DFT results

rev-vdW-DF2 run on In3GaP3As (Amm2), neutral Ga-on-As antisite, 32-atom cell (remark: doubtful: the moment doesn't fit the electron count, so bands are partly filled on this k-mesh) finished: calculated E_gap (HOMO-LUMO) = 0.000 eV
GGA-PBEsol run on ordered Rb0.5K2.5P (#156) finished: calculated E_gap (HOMO-LUMO) = 0.193 eV
BEEF-vdW run on β-plumbic oxide (#136), substitutional vanadium on the lead site, site fraction 1/8 finished: calculated E_gap (HOMO-LUMO) = 0.000 eV
GGA-PBEsol run on PtSSe (#166), substitutional rhodium on the platinum site, site fraction 1/8 finished: calculated E_gap (HOMO-LUMO) = 0.000 eV
HSE06 hybrid DFT run on Y2VO5 (yttrium vanadium oxide) (#15) finished: calculated E_gap (HOMO-LUMO) = 2.777 eV, maximum site-projected spin moment = 0.769 μ_B
RS-DDH run on InGa2N3 (indium gallium nitride) (#31), substitutional lead on the indium site, site fraction 1/4 finished: calculated E_gap (HOMO-LUMO) = 0.000 eV
GGA-PBEsol run on Sc3InN4 (I4/mmm), C substituting for N (next to 2 In and 4 Sc), 25% C finished: calculated E_gap (HOMO-LUMO) = 0.000 eV
DD-r2SCANH run on scheelite-type yttrium vanadate, substitutional indium on the vanadium site, site fraction 1/4 finished: calculated E_gap (HOMO-LUMO) = 2.598 eV, net spin magnetic moment per cell = 2 μ_B, maximum site-projected spin moment = 0.650 μ_B
DFT-LDA run on HgIn4As4Se (#160), substitutional lead on the indium site (site 2 of 4), doped with 3.57% lead finished: calculated E_gap (HOMO-LUMO) = 0.000 eV
SCAN+rVV10 run on GeAs2Te4 (#166), substitutional chlorine on the arsenic site, site fraction 1/8 finished: calculated E_gap (HOMO-LUMO) = 0.000 eV
mBEEF run on Hg5ZnS3Se3 (#156), substitutional antimony on the sulfur site (site 3 of 3), site fraction 1/9 finished: calculated E_gap (HOMO-LUMO) = 0.000 eV
GGA-PBEsol run on Ba3Sc2Sb4 (barium scandium antimonide) (#12), neutral antimony vacancy (3-fold site), calculated in a cell of 36 atoms (remark: doubtful: the moment doesn't fit the electron count, so bands are partly filled on this k-mesh) finished: calculated E_gap (HOMO-LUMO) = 0.000 eV
HSE06 hybrid DFT run on titanium disulphide (TiS2) (#141), substitutional arsenic on the titanium site, site fraction 1/8 finished: calculated E_gap (HOMO-LUMO) = 0.000 eV
HSE12s run on YCoF5 (C2/c), S substituting for F (2-fold site), 1 in 20 finished: calculated E_gap (HOMO-LUMO) = 2.486 eV, net spin magnetic moment per cell = 13 μ_B, maximum site-projected spin moment = 2.794 μ_B
AM05+U run on pyrite-type palladium dinitride finished: calculated E_gap (HOMO-LUMO) = 0.000 eV
RS-DDH run on MgAg2SnSe4 (magnesium silver tin selenide) (#121) finished: calculated E_gap (HOMO-LUMO) = 1.003 eV
DSH run on LiRaFeF6 (lithium radium iron fluoride) (#149), neutral fluorine vacancy, calculated in a cell of 27 atoms finished: calculated E_gap (HOMO-LUMO) = 5.238 eV, net spin magnetic moment per cell = 14 μ_B, maximum site-projected spin moment = 4.477 μ_B
HISS run on Mg5CuO6 (C2/m), Au substituting for Cu, 1 in 4 finished: calculated E_gap (HOMO-LUMO) = 3.296 eV, maximum site-projected spin moment = 0.789 μ_B
HSE06 hybrid DFT run on ordered In0.75Al0.25As (#8), neutral indium vacancy (site 2 of 6), calculated in a cell of 48 atoms finished: calculated E_gap (HOMO-LUMO) = 0.000 eV, maximum site-projected spin moment = 0.120 μ_B
GGA-PBEsol run on In2Ga2P3Sb (#6), substitutional arsenic on the antimony site, site fraction 1/4 finished: calculated E_gap (HOMO-LUMO) = 0.000 eV
HSE06 hybrid DFT run on Sn4GeS4Se (#8), substitutional aluminum on the tin site (site 1 of 4), site fraction 1/12 finished: calculated E_gap (HOMO-LUMO) = 0.000 eV
HSE06 hybrid DFT run on LiNbO3-type magnesium titanium trioxide (#161), substitutional ruthenium on the titanium site, site fraction 1/8 finished: calculated E_gap (HOMO-LUMO) = 1.999 eV, net spin magnetic moment per cell = 2 μ_B
r2SCAN+rVV10 run on OsClBr3 (#9), neutral osmium vacancy, calculated in a cell of 30 atoms finished: calculated E_gap (HOMO-LUMO) = 0.102 eV
DFT-LDA run on In6Ga2As5Sb3 (#8), neutral antimony vacancy (site 1 of 3), calculated in a cell of 32 atoms finished: calculated E_gap (HOMO-LUMO) = 0.000 eV